Simulation summary

Rb3AgS2 (space group R-3c) was studied in r²SCAN+rVV10, where its volume per atom equals 35.0 Å³/atom. Within DFT (r2SCAN), Zr2CuAuGa2 (space group P3m1) is found to have a closest Cu–Ga contact distance of 2.50 Å, a closest Au–Ga contact distance of 2.53 Å, a closest Zr–Cu contact distance of 2.82 Å and a closest Zr–Ga contact distance of 2.86 Å. Ca2Ga4InIr3 (space group P-4m2, tetragonal) was studied in DFT (r2SCAN), where its interband part of Im ε(ω) at a photon energy of 3 eV equals 10 and its interband part of Im ε(ω) at a photon energy of 5 eV equals 5.3. Within DFT (r2SCAN), W2Ni3Si (space group Amm2) is found to have a calculated band gap Eg of 0.00 eV. Within DFT (r2SCAN), LaCu3Zn2 (space group Cmmm) is found to have a reflectivity (450 nm) of 48 %, a reflectivity (550 nm) of 59 %, a reflectivity (633 nm) of 72 % and a reflectivity (650 nm) of 75 %. Within DFT (r2SCAN), ZrCo2Ni4 (space group I4/mmm) is found to have a reflectivity (450 nm) of 62 %, a reflectivity (550 nm) of 62 %, a reflectivity (633 nm) of 62 % and a reflectivity (650 nm) of 62 %. Th2SbN2 (space group I4/mmm) was studied in DFT (r2SCAN), where its electron occupation of the 6d subshell per thorium atom equals 1.9, its mean energy of the filled thorium 6d states measured from the Fermi level equals -3.14 eV, its electron occupation of the 5f subshell per thorium atom equals 0.6, its mean energy of the filled thorium 5f states measured from the Fermi level equals -1.95 eV, its electron occupation of the 5s subshell per antimony atom equals 1.7 and its mean energy of the filled antimony 5s states measured from the Fermi level equals -8.49 eV. Within DFT (r2SCAN), AlB2Fe5W2 (space group P4/mbm, tetragonal) is found to have an average QTAIM atomic volume of W of 13.6 Å³, an average QTAIM atomic volume of Fe of 11.5 Å³, an average QTAIM atomic volume of Al of 4.9 Å³ and an average QTAIM atomic volume of B of 7.3 Å³. BaCa2Zn3 (space group P4/mmm, tetragonal) was studied in DFT (r2SCAN), where its closest Ca–Zn contact distance equals 3.12 Å and its closest Ba–Zn contact distance equals 3.54 Å. As2Cu2LaO4Te2 (space group C2/m, monoclinic) was studied in DFT (r2SCAN), where its perceptual lightness L* equals 63, its CIELAB a* (+ red, − green) equals -2, its b* (CIELAB color) equals 1 and its C* (CIELAB color) equals 2. Al2Cu4ScZn (space group R-3m, rhombohedral) was studied in DFT (r2SCAN), where its Fermi-level density of states equals 0.44 per eV per atom. BiMoO6Sn (space group P42nm, tetragonal) was studied in r²SCAN+U, where its mean Bader charge on bismuth atoms equals 2.05 e, its mean Bader charge on tin atoms equals 2.58 e, its mean Bader charge on molybdenum atoms equals 2.65 e and its mean Bader charge on oxygen atoms equals -1.21 e.